At the r²SCAN level, a Si dangling bond (backed by two Si and one Ge, a model of the Pb1 centre) with added F near the interface of SiO2 on Si0.5Ge0.5(001) coherently strained to Si (d_int = 1.0 Å (in Si0.5Ge0.5, from interface #1)) (remark: one site in one model; shallow levels aren't counted; a lower structure may be missing) shows a stable charge across the gap of Si0.5Ge0.5 of 0.00 e.